First-principles data

Calculations on the point defect Zr_Si in Hf1 O4 Si1 (I41/amd, No. 141) with DD-RSH-CAM (remark: this charge state isn't settled) yield a dNN(Zr–O) at q = +4 of 1.89 Å, a distance of the Zr atom from the lattice site, charge +4 of 1.75 Å, a dNN(Zr–O) at q = +3 of 1.89 Å, a distance of the Zr atom from the lattice site, charge +3 of 1.38 Å, a dNN(Zr–O) at q = 0 of 1.88 Å and a distance of the Zr atom from the lattice site, charge 0 of 0.00 Å.

With DD-RSH-CAM, we obtain for the point defect Zr_Zn in ordered inverse spinel Zn2SnO4 (P4122, No. 91) (Wyckoff 4a site, 6-fold coordinated by O, mean neighbour distance 2.13 Å) a dNN(Zr–O) at q = +2 of 2.01 Å and a distance of the Zr atom from the lattice site, charge +2 of 0.06 Å.

With HSE06, we obtain for the point defect Zr_Mg in Mg1 O2 Zn1 (Pmc21, No. 26) (alloy with ordered site occupancies) (remark: this charge state isn't settled) a dNN(Zr–O) at q = +2 of 1.98 Å and a distance of the Zr atom from the lattice site, charge +2 of 0.08 Å.